Calculated properties

Task: estimate the rev-vdW-DF2 result for the reaction Al(C2H5)(dmap)* → Al(C2H5)* + dmap* on Al/Cu-terminated θ-CuAl2(101) (dmap: 1-dimethylamino-2-propoxide) (remark: this method puts whole depositions too far uphill).
Answer: reaction energy with each species adsorbed separately 0.45 eV

Q: What does r2SCAN+rVV10//rev-vdW-DF2 give for the reaction Al(CH3O)(CH3)2* → Al(CH3)2* + CH3O* on Al-terminated D023-ZrAl3(110) (remark: this method puts whole depositions too far uphill)?
A: The reaction energy with each species adsorbed separately is 0.18 eV.

Task: estimate the HSE06-D3(BJ)//r2SCAN+rVV10 with a ωB97M-V cluster correction result for the reaction N-SiH2I* + NH2 → N-SiH2(NH2)* + I (ligand's substitution by a radical; following N-H* + SiH2I2 → N-SiH2I* + HI; the grafted Si is bonded to one NH of the surface) on β-Si3N4(0001) with 6.0 NH2 and 6.0 NH per nm² (1.50 nm² cell) (remark: not checked against measurements; the products apart lie too high, without the free I atom's spin-orbit coupling).
Answer: energy of reaction ΔEr (reactants and products both separated) -1.10 eV

Q: What does optB88-vdW//rev-vdW-DF2 give for the reaction Hf(N(CH3)2)2(NH2)(Cp)* → Hf(N(CH3)2)2(Cp)* + NH2* on Hf/N-terminated HfN(100) (remark: this method puts whole depositions too far uphill)?
A: The reaction energy with each species adsorbed separately is 0.23 eV.

Q: What does rev-vdW-DF2//r2SCAN+rVV10 give for the reaction WF6 → WF5* + F* (dissociative adsorption) on bare Cu2O(111) (computational cell spanning 1.24 nm^2) (remark: not checked against measurements; this state isn't the lowest in HSE06)?
A: The reaction energy from infinitely separated reactants to the product, best site found is -1.40 eV.

Task: estimate the RPBE//rev-vdW-DF2 result for the reaction CHCHC* → CHC* + CH* on Si/Ti-terminated Ti5Si3(0001) (remark: not checked against measurements; the program warned about an electronic state).
Answer: reaction energy with each species adsorbed separately -0.77 eV

Q: What does RPBE//rev-vdW-DF2 give for the reaction Ir(Cp)* → Ir* + (Cp)* on Ir(100) (remark: this method puts whole depositions too far uphill)?
A: The reaction energy with each species adsorbed separately is 0.44 eV.

Task: estimate the rev-vdW-DF2//r2SCAN+rVV10 result for the reaction O-H* + O-Sn(OH)3* → (O)2Sn(OH)2* + H2O (condensation; following O-H* + SnCl4 → O-SnCl3* + HCl and then O-SnCl3* + H2O → O-SnCl2(OH)* + HCl and then O-SnCl2(OH)* + H2O → O-SnCl(OH)2* + HCl and then O-SnCl(OH)2* + H2O → O-Sn(OH)3* + HCl; the grafted Sn is bonded to one O and two OH of the surface) on α-Al2O3(0001) bearing 15.3 bridging OH per nm² (hydroxylated) (computational cell spanning 1.37 nm^2) (remark: not checked against measurements).
Answer: ΔE_rxn (to separated products) 1.37 eV, E_rxn to the separated products, at the best site found 1.09 eV, surface reaction energy before desorption of the gaseous product 0.37 eV and E_des of the gas-phase product 1.00 eV

Q: What does rev-vdW-DF2//r2SCAN+rVV10 give for the reaction Br* + H* → HBr(g) (recombinative desorption) at the two atoms of the upper terrace's last dimer (Ge-Br and Ge-H) on otherwise bare Si(001)-2×1 surface with rebonded SB-type steps (4.73 nm² simulation cell) (remark: not checked against measurements; a structure isn't fully relaxed; the steps were kept buckled, though a level form with spins is lower in some methods)?
A: The energy of reaction to the separated products is 1.78 eV.

Task: estimate the rev-vdW-DF2 result for CH3CCHC(CH2)O(ads) → CH2CCHC(CH2)O(ads) + H(ads) on Al/Cu-terminated η2-CuAl(001) in the b < c < a axis setting (remark: not checked against measurements).
Answer: reaction energy with each species adsorbed separately 0.37 eV

Task: estimate the RPBE//rev-vdW-DF2 result for the reaction Si3H8* → SiH3SiHSiH3* + H* on Co/Si-terminated CoSi(100) precovered with 4.3 PF3 per nm² (1.17 nm² cell) (remark: not checked against measurements; an adsorbate has partly split).
Answer: reaction energy with each species adsorbed separately 1.11 eV

Q: What does rev-vdW-DF2 give for the reaction Pt(MeCp)(CH3)3* + H* → Pt(CH3)3* + MeCpH* on Pt(111) (MeCpH: 1-methylcyclopentadiene) (remark: this method puts whole depositions too far uphill)?
A: The reaction energy with each species adsorbed separately is -2.10 eV.

Q: What does ωB97M-V//r2SCAN+rVV10 give for the reaction H* + H* → H2(g) (recombinative desorption) at two bonded surface atoms (Ga-H and Sb-H) on otherwise unpassivated GaAs(110) surface (1.35 nm² simulation cell) (remark: not checked against measurements)?
A: The energy of reaction to the separated products is -0.03 eV, the surface reaction energy excluding product desorption is -0.15 eV and the desorption energy of the gas-phase product is 0.12 eV.

Task: estimate the HSE06-D3(BJ)//r2SCAN+rVV10 result for the reaction PH3(g) → PH2* + H* (dissociative adsorption; PH2 goes to the Ga adatom and H to the N rest atom) at an adatom and the nearest rest atom (bare Ga and bare N) on clean GaN(000-1)-2×2 with Ga adatoms (1.05 nm² cell) (remark: not checked against measurements).
Answer: reaction energy from separated reactants to product -3.52 eV

Task: estimate the r2SCAN+rVV10//rev-vdW-DF2 result for the dissociation of adsorbed OH into adsorbed H and O on Al-terminated Ni2Al3(10-11) (remark: not checked against measurements).
Answer: reaction energy with each species adsorbed separately -0.81 eV

Task: estimate the r2SCAN+rVV10 result for the etch step (*Si)SiCl3 + *Si-Cl → *Si-*Si + SiCl4(g), where the two that stay were already bonded before the step (SiCl4 leaving, with a neighbour's Cl; once the site has reacted with 2 Cl2; Ge in place of one of the site's Si neighbours) on dimer-reconstructed Si(100)-(2×1) surface with each dimer atom capped by one Cl (in-plane supercell area: 1.18 nm2) (remark: this method missed its lab check on desorption; a ligand bridges two atoms, which the equation doesn't show; includes the strain of a crowded layer; other bonds change too).
Answer: E_rxn to the isolated products -0.83 eV